Simulation summary

Within r2SCAN+rVV10, Mg₂SnTe₂I₂ [R3̄m] is found to have an incompressibility of 26 GPa.
Within DFT (r2SCAN), Al4As2Se3 [Imm2] is found to have an incompressibility of 47 GPa.